Computed values

compound	space group	case	functional	remark	isotropic hyperfine constant a(²⁹Si) [MHz]	axial spin-dipolar term b of the ²⁹Si A-tensor (A∥ = a_iso + 2b) [MHz]
diamond cubic Si	Fd-3m	interstitial Fe next to interstitial H, charge 0, spin 3/2, about Cs symmetry, nucleus: Si with 1 H at 1.58 Å, 3 Si at 2.32 to 2.39 Å and 1 Fe at 2.39 Å, 2.39 Å from the atom with the most spin	r2SCAN on HSE06 geometries	the isotropic part lacks core polarization	-10.2	-2.39
4H-SiC	P63mc	Al on Si's site next to interstitial H, 4H polytype, charge -1, spin 1/2, on the quasi-cubic site of Si, about Cs symmetry, nucleus: Si with 4 C at 1.85 to 1.90 Å, 3.89 Å from the atom with the most spin, mean of 2 alike	DD-PBE0 on HSE06 geometries	this charge is never the stable one; the isotropic part lacks core polarization	-40.4	-4.45
low quartz (O2Si)	-	C–Ge defect pair (C(O)–Ge(Si)), charge 0, spin 1, about C1 symmetry, nucleus: Si with 3 O at 1.60 to 1.62 Å and 1 C at 1.79 Å, 1.79 Å from the atom with the most spin	DFT-HSE06	the isotropic part lacks core polarization	23.7	-1.75
β-Si3N4	P63/m	O on N's site next to P on Si's site, charge +1, spin 1/2, on the N site with 3 Si at a mean 1.73 Å, about Cs symmetry, nucleus: Si with 4 N at 1.72 to 1.78 Å, 3.07 Å from the atom with the most spin, mean of 2 alike	PBEsol on HSE06 geometries	this charge is never the stable one; the isotropic part lacks core polarization	-8.32	-1.16